Calculations on O diffusion along the coincidence interface of Mo(110) with TiN(001) (coincidence-site match of 12:10 surface cells, θ = 26.2°, TiN strain -1.9%, -4.1%) with RPBE (remark: the same calculation in r2SCAN missed its lab check; an idealized interface) yield an excess energy of O on a substitutional site over the most favorable O configuration there of 0.77 eV and a relative energy of interstitial O, referenced to the most stable O state there of 0.00 eV.
Calculations on O interfacial diffusion along the coincidence boundary between Ir(111) and 3C-SiC(111) terminated by Si (coincidence-site match of 4:3 surface cells, θ = 30°, SiC strain 1.9%, 1.9%) with r2SCAN meta-GGA (remark: this method missed its lab check; an idealized interface) yield an excess energy of O on a substitutional site over the most favorable O configuration there of 0.03 eV and a relative energy of interstitial O, referenced to the most stable O state there of 0.00 eV.